Crystal  System  Theory  Remark  Result
pristine Cu(100)  ordered monolayer of the sulfonic acid C12H26O3S (R-SO3H → RSO3* + ½ H2, R = dodecyl), areal density 4.51 nm⁻², 2-molecule supercell  BEEF-vdW on rev-vdW-DF2 geometries  not checked against measurements  grafting energy per molecule from the vapour onto the ungrafted surface (favourable when negative) -1.88 eV; work function of the bare surface 4.73 eV
pristine Co(0001)  ordered monolayer of the alkyne C14H26 (R-C≡CH → RCC* + ½ H2, R = dodecyl), areal density 5.44 nm⁻², 2-molecule supercell  BEEF-vdW on rev-vdW-DF2 geometries  not checked against measurements  grafting energy per molecule from the vapour onto the ungrafted surface (favourable when negative) -1.87 eV; work function of the bare surface 5.14 eV
bare Cu2O(111)  ordered monolayer of the alcohol C12H26O (R-OH → RO* + H*, R = dodecyl, H* on a surface anion), 3.23 molecules per nm², 1 per cell  optB88-vdW on rev-vdW-DF2 geometries  not checked against measurements; a non-stoichiometric surface may be more stable; protons moved, so the layer isn't quite the equation's product; includes a rearrangement of the surface  grafting energy per molecule from the vapour onto the ungrafted surface (favourable when negative) -2.52 eV
bare Mo(110)  ordered monolayer of the phosphonic acid C2H7O3P (R-PO(OH)2 → RPO3H* + ½ H2, R = ethyl), 3.58 molecules per nm², 1 per cell  BEEF-vdW on rev-vdW-DF2 geometries  not checked against measurements  grafting energy per molecule from the vapour onto the ungrafted surface (favourable when negative) -2.28 eV; work function of the bare surface 4.79 eV
clean (0001) facet of α-phase Al$_{2}$O$_{3}$  ordered monolayer of the sulfonic acid C10H5F17O3S (R-SO3H → RSO3* + H*, R = 1H,1H,2H,2H-perfluorodecyl, H* on a surface anion), areal density 2.04 nm⁻², 2-molecule supercell  r²SCAN+rVV10 on rev-vdW-DF2 geometries  not checked against measurements; a surface atom has sunk, which raises the work function, and another form may be as low  grafting energy per molecule from the vapour onto the ungrafted surface (favourable when negative) -3.96 eV
Si(100)-(2×1), with one H on each dimer atom  ordered monolayer of the alkene C14H25F3 (Si-H* + R-CH=CH2 → Si-CH2CH2R*, R = 12,12,12-trifluorododecyl), 3.38 molecules per nm², 2 per cell  BEEF-vdW on rev-vdW-DF2 geometries  not checked against measurements  grafting energy per molecule from the vapour onto the ungrafted surface (favourable when negative) -2.08 eV
bare W(110)  ordered monolayer of the thiol C8H18S (R-SH → RS* + ½ H2, R = octyl), 4.72 molecules per nm², 1 per cell  rev-vdW-DF2  not checked against measurements  grafting energy per molecule from the vapour onto the ungrafted surface (favourable when negative) -2.96 eV; areal reaction energy ΔE/A (uncoated surface and gas as reference, ΔE < 0 favorable) -13.9 eV/nm²; work function of the bare surface 5.09 eV
pristine Ru(0001)  ordered monolayer of the carboxylic acid C12H24O2 (R-COOH → RCOO* + ½ H2, R = undecyl), areal density 4.54 nm⁻², 2-molecule supercell  r²SCAN+rVV10 on rev-vdW-DF2 geometries  not checked against measurements  grafting energy per molecule from the vapour onto the ungrafted surface (favourable when negative) -2.46 eV; work function of the bare surface 5.16 eV
α-cristobalite SiO$_{2}$(101) slab with a single-silanol surface coverage of 4.9 per nm²  ordered monolayer of the silanetriol C10H7F17O3Si (O-H* + R-Si(OH)3 → O-Si(OH)2R* + H2O, R = 1H,1H,2H,2H-perfluorodecyl), areal density 2.45 nm⁻², 1-molecule supercell  rev-vdW-DF2  not checked against measurements; the silanes aren't cross-linked  grafting energy per molecule from the vapour onto the ungrafted surface (favourable when negative) -1.31 eV; areal reaction energy ΔE/A (uncoated surface and gas as reference, ΔE < 0 favorable) -3.2 eV/nm²
bare monoclinic HfO2(-111)  ordered monolayer of the phosphonic acid C12H11O3P (R-PO(OH)2 → RPO3H* + H*, R = biphenyl-4-yl, H* on a surface anion), 2.29 molecules per nm², 1 per cell  BEEF-vdW on rev-vdW-DF2 geometries  not checked against measurements  grafting energy per molecule from the vapour onto the ungrafted surface (favourable when negative) -3.41 eV
pristine Ag(111)  ordered monolayer of the phosphonic acid C8H19O3P (R-PO(OH)2 → RPO3H* + ½ H2, R = octyl), areal density 3.97 nm⁻², 2-molecule supercell  r²SCAN+rVV10 on rev-vdW-DF2 geometries  not checked against measurements  grafting energy per molecule from the vapour onto the ungrafted surface (favourable when negative) -2.00 eV; work function of the bare surface 4.55 eV
TiO$_{2}$(101) (anatase, clean surface)  ordered monolayer of the thiol C12H10S (R-SH → RS* + H*, R = biphenyl-4-yl, H* on a surface anion), areal density 3.45 nm⁻², 2-molecule supercell  BEEF-vdW on rev-vdW-DF2 geometries  not checked against measurements; protons moved, so the layer isn't quite the equation's product  grafting energy per molecule from the vapour onto the ungrafted surface (favourable when negative) -0.81 eV
bare TiN(100)  ordered monolayer of the phosphonic acid C8H19O3P (R-PO(OH)2 → RPO3* + H2, R = octyl), 3.74 molecules per nm², 1 per cell  r²SCAN+rVV10 on rev-vdW-DF2 geometries  not checked against measurements  grafting energy per molecule from the vapour onto the ungrafted surface (favourable when negative) -3.66 eV; work function of the bare surface 2.79 eV
pristine (001) facet of monoclinic-phase WO$_{3}$  ordered monolayer of the thiol C11H24OS (R-SH → RS* + H*, R = 11-hydroxyundecyl, H* on a surface anion), areal density 3.69 nm⁻², 2-molecule supercell  r²SCAN+rVV10 on rev-vdW-DF2 geometries  not checked against measurements; protons moved, so the layer isn't quite the equation's product  grafting energy per molecule from the vapour onto the ungrafted surface (favourable when negative) -1.99 eV
bare Au(111)  ordered monolayer of the thiol C2H6S (R-SH → RS* + ½ H2, R = ethyl), 5.49 molecules per nm², 2 per cell  rev-vdW-DF2  not checked against measurements; without the metal adatoms that real thiolates bind; without the herringbone reconstruction  grafting energy per molecule from the vapour onto the ungrafted surface (favourable when negative) -0.54 eV; areal reaction energy ΔE/A (uncoated surface and gas as reference, ΔE < 0 favorable) -3.0 eV/nm²